First-principles data

Within PBE, Y₃Ni₄Sn₂Ge₂ (Immm, #71) is found to have a calculated gap between filled and empty bands at the mesh's k-points, which can be wider than the band gap (0 if under 0.1 eV) of 0.00 eV.
Within PBEsol, LiGaGe (P63mc) (+2% biaxial strain in the (0001) plane) is found to have a lattice constant a of 4.280 Å, a lattice constant c of 6.722 Å, a density of 4.650 g/cm³, a mean distance to the nearest neighbour of 2.648 Å, a shortest distance from Ga to its first shell of neighbours of 2.583 Å and a longest distance from Ga to its first shell of neighbours of 2.811 Å. In the lab, unstrained LiGaGe (hexagonal, P63mc) shows a = 4.175, c = 6.78 Å and a density of 4.84 g/cm³ (from lattice constants).